Calculations on tetragonal CuAu5Sn4 (space group I4) with HSE06 yield a N(E) within ~0.2 eV of EF of 0.364 states/eV per atom.
With PET-OMat-S (machine-learned potential), we obtain for cubic Cs2UI6 (space group Fm-3m) a ΔEf of -1.37 eV per atom.
Calculations on the (10-11) facet of hexagonal TiB2 (film 8.1 angstroms in thickness) with LDA yield a N(E) within ~0.2 eV of EF of 0.257 states/eV per atom.
Calculations on a Hf_Ta center in trigonal TaWGe (space group P31m) (1 in every 9 substituted) with r2SCAN+SOC yield a N(E) within ~0.4 eV of EF of 0.421 states/eV per atom.